Compound  Space group  System  Functional  Remark  Result
cubic Y2O3  Ia-3  Zr on Y's site next to interstitial O, charge +1, C1 symmetry  RPBE at r2SCAN's lattice  -  length of the defect's O-O bond 1.488 Å
alpha-Al₂O₃  -  lanthanum–oxygen complex (La(Al)–Oᵢ), charge 0, C1 symmetry  RPBE at r2SCAN's lattice  -  length of the defect's O-O bond 1.442 Å
ordered Hf₀.₅Zr₀.₅O₂  Pc  oxygen–oxygen complex (Oᵢ–Oᵢ), polar orthorhombic phase, Hf and Zr in alternate (001) planes, charge 0, at a 3-fold site of O, C1 symmetry  PBEsol at r2SCAN's lattice  the structure may be metastable in r2SCAN  oxygen–oxygen bond distance (shortest in the defect centre) 1.450 Å; O–O distance, 2nd shortest at the defect 1.454 Å
silanol-terminated SiO₂ (α-cristobalite, (101) face) with 4.9 single ≡Si–OH sites per nm²  -  O atom (in C9H24N3O3Zr; bonded to 2 O) of the adsorbed product of the step O-Zr(NEtMe)3* + O3 → O-Zr(NEtMe)2(NMeCHMe-OOOH)* (earlier: Zr(NEtMe)4 binds at O-H and loses NEtMe as HNEtMe), coverage 0.61 per nm²  r2SCAN+rVV10  the product may have lower forms  d(O–O) 1.43 Å; perpendicular height above the outermost heavy atom of the adsorbate-free substrate 2.8 Å